monoclinic CoCaRbCl₅ in C2/c was studied in r²SCAN+U+rVV10, where its formation energy equals -1.97 eV/atom.